| formula | system | functional | remark | E_diss at 0 K [eV] |
|---|---|---|---|---|
| the gas-phase dissociation GaMe2(CH2SiMe3)⁺ → GaMe(CH2SiMe3) + CH3⁺ | - | ωB97M-V//ωB97X-D3(BJ) | not checked against measurements | 4.85 |
| gas-phase dissociation TiEtCl⁺ → TiEt + Cl⁺ | - | ωB97M-V//ωB97X-D3(BJ) | not checked against measurements | 11.24 |
| anion dissociation (CF2ClBr⁻ → CF2Cl + Br⁻, gas phase) | - | ωB97M-V//ωB97X-D3(BJ) | not checked against measurements | 0.53 |
| gas-phase dissociation SnMeEt⁺ → SnEt + CH3⁺ | - | ωB97M-V//ωB97X-D3(BJ) | not checked against measurements | 4.62 |
| gas-phase dissociation TiCl3(NHMe)⁺ → TiCl2(NHMe)⁺ + Cl | - | ωB97M-V//ωB97X-D3(BJ) | not checked against measurements; the ion is at best metastable | 2.68 |
| gas-phase dissociation MgEt(OH)⁻ → Mg(OH) + C2H5⁻ | - | ωB97M-V//ωB97X-D3(BJ) | not checked against measurements | 2.84 |
| the gas-phase dissociation GaH2(NH2)⁻ → GaH(NH2) + H⁻ | - | ωB97M-V//ωB97X-D3(BJ) | not checked against measurements; the ion is at best metastable | 2.52 |
| bond cleavage in isolated Rh(PF3)3⁻ giving Rh(PF3)2 + PF3⁻ | - | ωB97M-V//ωB97X-D3(BJ) | not checked against measurements | 4.79 |
| the gas-phase dissociation OsI⁻ → Os + I⁻ | - | ωB97M-V//ωB97X-D3(BJ) | not checked against measurements; includes a large, rough spin-orbit shift | 1.18 |
| gas-phase dissociation Ir(Me-amd)(C2H4)2⁻ → Ir(Me-amd)(C2H4)⁻ + C2H4 | Me-amd: N,N'-dimethylacetamidinato | ωB97M-V//ωB97X-D3(BJ) | not checked against measurements | 1.08 |
| the gas-phase dissociation CH2=C=O⁻ → CH2C⁻ + O | parent molecule: ketene | ωB97M-V//ωB97X-D3(BJ) | not checked against measurements; the ion is at best metastable | 6.50 |
| gas-phase dissociation Zr(NEt2)⁻ → Zr⁻ + NEt2 | - | ωB97M-V//ωB97X-D3(BJ) | not checked against measurements; an atom's spin-orbit lowering may be too small | 3.52 |